Calculated properties

r²SCAN predicts that Zr on the Hf site (Zr_Hf) in Al4Hf2NbC6 (space group R-3m) (1 in 8) has a substitution energy E_sub of 0.11 eV.

GGA-PBEsol gives La4RhPd (space group P4/mcc) an enthalpy of formation of -0.46 eV per atom.

r²SCAN gives Ti on the In site (Ti_In) (11-fold site) in Ni2In3 (space group P-3m1) (1 in 18) a lattice constant a of 4.374 Å, a c-axis length of 5.276 Å, a mean dopant-site bond length (CN = 11) of 2.813 Å and a per-atom volume change ΔV/V0 of -0.618 %.

PET-OMat-S (machine-learned potential) gives Y4Zr4Bi3Sb (space group Amm2) a mean atomic volume of 26.4 Å3/atom.